With r2SCAN, we obtain for CoY3Zn (P-1) an elastic constant C24 of 7.9 GPa, an elastic constant C25 of -2.7 GPa, an elastic constant C26 of 2.0 GPa, an elastic constant C34 of -7.3 GPa, an elastic constant C35 of 0.4 GPa and an elastic constant C36 of -2.8 GPa.
With r2SCAN, we obtain for AgAs2 (P21/c) an average Bader charge of Ag of 0.16 e and an average Bader charge of As of -0.08 e.
Calculations on C4H10ClNO3 (P2_1) with r2SCAN+rVV10 yield a shortest H–O bond length of 0.98 Å, a shortest H–N bond length of 1.03 Å, a shortest C–H bond length of 1.09 Å, a shortest C–O bond length of 1.21 Å and a shortest H–Cl bond length of 2.08 Å.
With r2SCAN, we obtain for Al3Mo2V2 (R-3m) a V-site Vzz of -1.00 ×10²¹ V/m², an EFG asymmetry parameter η at the V site of 0.00, a magnitude of the V quadrupole coupling constant of 1.26 MHz, a max. NQR freq. (V) of 0.270 MHz, a Mo-site Vzz of -0.86 ×10²¹ V/m² and an EFG asymmetry parameter η at the Mo site of 0.00.